bond scission of adsorbed CH$_{3}$CHCH that gives CH$_{3}$CCH* and H* on molybdenum (321) | harmonic transition-state theory on rev-vdW-DF2 (remark: this method missed its lab check on barriers; no saddle was found on the path) | log10 k$_{f}$(200 °C) in s⁻¹: 12.0 | log10 k$_{f}$(300 °C) in s⁻¹: 12.4 | log10 k$_{f}$(400 °C) in s⁻¹: 12.8 | log₁₀(k_−1/s⁻¹), reverse step, per site with θ = 1 for each reacting adsorbate, T = 300 °C: 2.5
short-circuited Ir/BaTiO$_{3}$/Ir heterostructure (tetragonal P4mm film, all layers (001)-oriented), 17 cation planes thick, ending in TiO2, fcc Ir strained to fit the film, abrupt single-domain model, planes counted from the interface that the polarization points away from | r²SCAN+rVV10 (remark: not checked against measurements) | local density of states at the Fermi energy in cation plane 1: 0.14 per eV per cation | local density of states at the Fermi energy in cation plane 2: 0.0055 per eV per cation | local density of states at the Fermi energy in cation plane 3: 0.010 per eV per cation | local density of states at the Fermi energy in cation plane 4: 0.00016 per eV per cation | local density of states at the Fermi energy in cation plane 5: 0.0016 per eV per cation | local density of states at the Fermi energy in cation plane 6: 3.6e-05 per eV per cation
β-silicon nitride, (B$_\text{Si}$ + P$_\text{Si}$) complex, charge +1, spin 1/2, about C1 symmetry, nucleus: Si with 4 N at 1.72 to 1.82 Å, 1.82 Å from the atom with the most spin | DD-PBE0 on HSE06 geometries (remark: the isotropic part lacks core polarization) | ²⁹Si a$_{iso}$: 26.7 MHz | A$_{dip}$(²⁹Si) (A∥ = A$_{iso}$ + 2A_dip): 0.29 MHz
complex of InHCl$_{2}$ with AlH$_{2}$Cl formed when InCl$_{3}$ and AlH$_{3}$ exchange ligands in the gas phase, singlet | ωB97X-D3(BJ) | length of the In–Cl bond that is cleaved in the reaction: 4.14 angstrom | Mayer bond order for the indium–chlorine bond that undergoes cleavage in the reaction: 0.00 | length of the Al–H bond that is cleaved in the reaction: 4.06 angstrom | Mayer bond order for the aluminum–hydrogen bond that undergoes cleavage in the reaction: 0.00 | In–H distance (bond formed in the reaction): 1.69 angstrom | MBO(In–H) for the bond formed during the reaction: 0.96
wurtzite GaN alloyed with Zn and Ti at 8.33% and 8.33% of the cation sites, respectively, (0001) film at 0% biaxial strain, one quasi-random Ga40Zn4Ti4N48 cell | LDA (remark: not checked against measurements) | c-axis longitudinal acoustic velocity with piezoelectric stiffening: 7.80 km/s
solid Al2(tBu)2(NEtMe)2Cl2, molecular crystal, space group P-421c, 4 formula units per primitive cell | rev-vdW-DF2 | average aluminum–chlorine bond length: 2.166 angstrom | average aluminum–carbon bond length: 1.995 angstrom | average aluminum–nitrogen bond length: 1.969 angstrom | closest approach of chlorine and hydrogen atoms in different molecules: 2.87 angstrom | closest approach of chlorine and carbon atoms in different molecules: 3.46 angstrom | nearest H–H distance between neighbouring molecules: 2.29 angstrom
clean Ir(111) surface, surface Ir atom (bonded to H and 9 Ir, and to As of the adsorbate; 0.1 Å above the adsorbate-free surface's top heavy atom; one of 2 alike) beside reacted AsH3 (split into As (on Ir) and 3 × H (on Ir)), coverage 0.98 per nm² | r²SCAN ΔSCF on r²SCAN+rVV10 geometries (remark: its lab check passed, but had no case like this; other products may be lower) | iridium 4f7/2 electron binding energy below the Fermi level after calibration against a single experimental peak: 60.51 eV | Ir 4f7/2 chemical shift referenced to the substrate's own Ir 4f7/2 line: -0.30 eV | Ir 4f7/2 XPS shift due to initial-state effects, measured from the substrate's own peak: -0.40 eV | screening component of the substrate-referenced iridium 4f7/2 binding-energy shift: 0.10 eV
HCl/TiN(111) (Ti-terminated, clean), coverage 1.08 per nm², intact | rev-vdW-DF2 (remark: at best metastable, as a reacted form is lower in r2SCAN+rVV10) | length of the shortest adsorbate-to-surface Cl-Ti bond: 2.59 angstrom
gaseous Mn(allyl), name: (allyl)manganese | ωB97M-V//ωB97X-D3(BJ) | ΔE for cation relaxation from the neutral equilibrium structure: -0.20 eV | change in anion energy upon geometry optimization from the neutral structure: -0.07 eV
amorphous In-Ga-O with In:Ga = 3:1, Ga atom (bonded to 4 O; 2.79 Å from the defect) at interstitial H (charge -1; as a hydroxyl; nearest metals In at 2.7 Å, In at 2.7 Å, In at 2.7 Å, Ga at 2.8 Å and In at 3.2 Å) | LAK on r²SCAN geometries (remark: such values missed their lab check; a learned potential made the glass; metals trap two of the electrons, and in HSE06 such forms are almost never as stable as charge +1; includes a lasting rearrangement of the glass) | ⁷¹Ga C_Q: 23.4 MHz
the gas-phase abstraction Rh(Me-amd)(CO)2 + H → Rh(CH3NC(CH2)NCH3)(CO)2 + H2, Me-amd: N,N'-dimethylacetamidinate | transition-state theory with Eckart tunneling on r²SCAN-D4//ωB97X-D3(BJ) (remark: not checked against measurements) | log10 k$_{HPL}$ at 100 °C (k in cm³/molecule/s): -11.7 | log10 k$_{HPL}$ at 200 °C (k in cm³/molecule/s): -11.6 | log10 k$_{HPL}$ at 300 °C (k in cm³/molecule/s): -11.5 | log10 k$_{HPL}$ at 400 °C (k in cm³/molecule/s): -11.4
MoCoB (Pnma), r2SCAN structure, axes b < a < c | r²SCAN | G/A (ballistic) across (111): 0.238 ×10¹⁵ S/m²
the first transition state in the aqueous cleavage of the Ga-As bond of GaCl2(H2O)-AsH2 (a cluster model of GaAs) by acid hydrolysis with H3O⁺, 3 further explicit waters, etchant at 1 mol/L, hydrolysis; at this point: H transfer | ωB97M-V/SMD//B3LYP-D4 | Ga-As Wiberg bond order (bond to the leaving group): 0.83 | IAO charge on the central Ga atom: 0.83 e | IAO charge on the leaving As: 0.18 e
clean Cu(111) surface, reaction Ru(EtCp)(NC4H4) → C11H12NRu* + H* (by C-H scission; Ru(EtCp)(NC4H4) = (ethylcyclopentadienyl)(pyrrolyl)ruthenium), 0.88 nm² cell, gas at 10 Pa | transition-state theory on rev-vdW-DF2//r²SCAN+rVV10 (remark: this method missed its lab check on sticking probabilities; a lower, reacted state exists; assumes that the H is carried off; crowded by its periodic images; with estimated vibrations) | log10 of the net rate per site in s⁻¹ at 150 °C, ignoring competing reactions: -5.6 | log10 of the net rate per site in s⁻¹ at 250 °C, ignoring competing reactions: -4.1 | log10 of the net rate per site in s⁻¹ at 350 °C, ignoring competing reactions: -3.5 | log10 of the net rate per site in s⁻¹ at 450 °C, ignoring competing reactions: -3.0
wurtzite Zn0.67Mg0.33O with Y on 4.17% of the cation sites and compensating vacancies on 2.08% of the cation sites, stress-free, one quasi-random Zn29Mg16Y2O48 cell, single domain | GGA-PBEsol (remark: not checked against measurements) | piezoelectric stress constant e33: 1.61 C/m² | piezoelectric stress constant e31: -0.54 C/m² | piezoelectric stress constant e15: -0.39 C/m² | substrate-clamped piezoelectric coefficient (e$_{31}$,f): -1.51 C/m²
aqueous conversion of [VF5(H2O)]²⁻ (octahedral, triplet) to [VF5]²⁻ (trigonal bipyramidal, triplet), balanced by liquid water | r²SCAN-D4/SMD//B3LYP-D4 with no outer waters (remark: not checked against measurements) | change in standard Gibbs free energy at 25 °C: 13.3 kJ/mol